Computed values

Within PBEsol against the same mixture relaxed again, BaSc6In7Te14 (space group R-3) (compare: mixture) is found to have a ΔE vs. competing-phase mixture (PBEsol) of 38 meV atom⁻¹.
Sc9V6C14 (space group C2/m) (compare: mixture) was studied in PBEsol against the same mixture relaxed again, where its ΔE vs. competing-phase mixture (PBEsol) equals 12 meV atom⁻¹.
K2B3C13 (space group P6/mmm) (compare: mixture) was studied in PBEsol against the same mixture relaxed again, where its ΔE vs. competing-phase mixture (PBEsol) equals 47 meV atom⁻¹.
Within PBEsol against the same mixture relaxed again, Cs2Ba4CuZn4Ge4Si25 (space group I-4) (compare: mixture) is found to have a ΔE vs. competing-phase mixture (PBEsol) of 9 meV atom⁻¹.
Within PBEsol against the same mixture relaxed again, Th7Co4Ge2Si7 (space group Pm) (compare: mixture) is found to have a ΔE vs. competing-phase mixture (PBEsol) of 29 meV atom⁻¹.
Li2GeO3 (space group C2/c) (compare: mixture) was studied in PBEsol against the same mixture, where its ΔE vs. competing-phase mixture (PBEsol) equals -55 meV atom⁻¹.
Within PBEsol against the same mixture relaxed again, V36Au12C25 (space group P31m) (compare: mixture) is found to have a ΔE vs. competing-phase mixture (PBEsol) of -13 meV atom⁻¹.
Fe4BAs2 (space group I4/mcm) (compare: mixture) was studied in PBEsol against the same mixture relaxed again, where its ΔE vs. competing-phase mixture (PBEsol) equals 102 meV atom⁻¹.
RbBa4O4 (space group I4/m) (compare: mixture) was studied in PBEsol against the same mixture relaxed again, where its ΔE vs. competing-phase mixture (PBEsol) equals 110 meV atom⁻¹.
MgNi2Ga (space group Fm-3m) (compare: mixture) was studied in PBEsol against the same mixture relaxed again, where its ΔE vs. competing-phase mixture (PBEsol) equals 48 meV atom⁻¹.